DFT results

CaGa2O4 (P21/m)
functional: Boltzmann equation in r²SCAN
off-diagonal fraction κ_OD/κ_L at 300 K (BTE, r2SCAN): 5.68 %
κ_ph anisotropy ratio (max/min, 300 K, r2SCAN-BTE): 1.68
lowest directional κ_L at 300 K (r2SCAN): 7.20 W/m·K
average relative linewidth ⟨Γ/ω⟩ at 300 K from the r2SCAN phonon Boltzmann equation: 2.30 %
κ_l,avg (300 K, phonon BTE, r2SCAN): 9.15 W/m·K

AlN (F-43m)
functional: Boltzmann equation in r²SCAN
off-diagonal fraction κ_OD/κ_L at 300 K (BTE, r2SCAN): 1.00 %
κ_ph anisotropy ratio (max/min, 300 K, r2SCAN-BTE): 1.00
smallest eigenvalue of the κ_L tensor at 300 K (r2SCAN-BTE): 312.83 W/m·K
average relative linewidth ⟨Γ/ω⟩ at 300 K from the r2SCAN phonon Boltzmann equation: 0.20 %
mean phonon thermal conductivity at 300 K calculated with the r2SCAN functional: 313.0 W/m·K
experiment: AlN (P63mc): thermal conductivity = 170 W/(m K) (packaging material)

Mg2Ge3O8 (C2/m)
functional: Boltzmann equation in r²SCAN
off-diagonal fraction κ_OD/κ_L at 300 K (BTE, r2SCAN): 2.52 %
κ_ph anisotropy ratio (max/min, 300 K, r2SCAN-BTE): 1.72
lowest directional κ_L at 300 K (r2SCAN): 14.3 W/m·K
average relative linewidth ⟨Γ/ω⟩ at 300 K from the r2SCAN phonon Boltzmann equation: 1.39 %
κ_l,avg (300 K, phonon BTE, r2SCAN): 19.14 W/m·K

GeS2 (R-3m)
functional: Boltzmann equation in r²SCAN+rVV10
off-diagonal fraction κ_OD/κ_L at 300 K (BTE, r2SCAN): 2.10 %
average relative linewidth ⟨Γ/ω⟩ at 300 K from the r2SCAN phonon Boltzmann equation: 2.37 %
average κ_lat (r2SCAN+vdW, 300 K): 8.3 W/m·K

CdAl4Sb4S (R3m)
functional: Boltzmann equation in r²SCAN
off-diagonal fraction κ_OD/κ_L at 300 K (BTE, r2SCAN): 0.47 %
κ_ph anisotropy ratio (max/min, 300 K, r2SCAN-BTE): 1.90
smallest eigenvalue of the κ_L tensor at 300 K (r2SCAN-BTE): 7.91 W/m·K
average relative linewidth ⟨Γ/ω⟩ at 300 K from the r2SCAN phonon Boltzmann equation: 0.65 %
mean phonon thermal conductivity at 300 K calculated with the r2SCAN functional: 12.66 W/m·K

Y6NiSi2S14 (P3)
functional: Boltzmann equation in r²SCAN
off-diagonal fraction κ_OD/κ_L at 300 K (BTE, r2SCAN): 14.28 %
mean fractional phonon linewidth ⟨Γ/ω⟩ at T = 300 K from r²SCAN: 2.0 %

LiAlTe2 (I-42d)
functional: Boltzmann equation in r²SCAN+rVV10
off-diagonal fraction κ_OD/κ_L at 300 K (BTE, r2SCAN): 1.52 %
ratio of the largest to the smallest principal lattice thermal conductivity at 300 K in r2SCAN with van der Waals interactions: 1.35
lattice thermal conductivity along the least conductive direction at 300 K (dispersion-corrected r2SCAN): 5.61 W/m·K
mean relative phonon linewidth at 300 K (dispersion-corrected r2SCAN): 1.0 %
κ_l,avg (300 K, phonon BTE, r2SCAN): 6.26 W/m·K

AgCu2AsTe4 (I-42m)
functional: Boltzmann equation in r²SCAN
off-diagonal fraction κ_OD/κ_L at 300 K (BTE, r2SCAN): 4.00 %
mean fractional phonon linewidth ⟨Γ/ω⟩ at T = 300 K from r²SCAN: 2.4 %